DFT results

## Hf2TaGe2 (P4/mbm), (111) surface
r²SCAN results
specific surface energy: 2.13 J/m^2

## triclinic Sr$_7$Sn$_{23}$Sb$_2$O$_{32}$(1 0 0) slab (P1)
r²SCAN results
specific surface energy: 0.36 J/m^2

## cubic Sr$_3$SbI$_3$(3 1 0) slab (I4$_1$32)
r²SCAN results
specific surface energy: 0.28 J/m^2

## cubic CaFe$_3$Ti$_4$O$_{12}$(1 1 1) slab (Im$\bar{3}$)
r²SCAN results
remark: may be polar
specific surface energy: 1.33 J/m^2

## triclinic BaGd$_{12}$Cu$_3$O$_{23}$F(1 0 $\bar{1}$) slab (P1)
r²SCAN results
specific surface energy: 0.96 J/m^2

## ScAl3C3 (P63/mmc), (20-21) surface
r²SCAN results
remark: may be polar
specific surface energy: 2.19 J/m^2

## monoclinic BaPbO$_2$(0 0 1) slab (C2/c)
r²SCAN results
specific surface energy: 0.26 J/m^2

## monoclinic Y$_4$Mg$_3$Si$_2$(1 0 $\bar{2}$) slab (P2/m)
r²SCAN results
specific surface energy: 0.94 J/m^2